Calculated properties

Crystal	Symmetry	Case	Functional	Remark	Calculated direct band gap [eV]	expt.
RhNbO$_4$	-	(001)-oriented film, roughly 13 angstroms thick, using the ordered phase's crystallographic axes	HSE06	-	2.174	-
Ca$_2$AuBi(1 1 0) surface	Fm$\bar{3}$m, cubic	10.6 Å thick layer	vdW-DF2	doubtful: the gap is so narrow that the bands may be crossed or inverted	0.331	-
Sc2S3	P-3m1	sheet, 1 layer	PBEsol	-	2.381	bulk Sc2S3 (Fddd): band gap = 2.8 eV
Cd5S3Se2	Imm2	(100) surface, 8.4 Å film	PBEsol	-	1.543	-